Computed values

GGA-PBE predicts that WMoO6 (space group Cmmm) (remark: doubtful: the gap is so narrow that the bands may be inverted) has a hole conductivity effective mass (directional harmonic mean) of 1.992 mₑ.
AM05 predicts that Cu2InAlO4 (space group C2/m) (+1% biaxial strain in the (001) plane) (remark: doubtful) has a hole conductivity effective mass (directional harmonic mean) of 2.961 mₑ.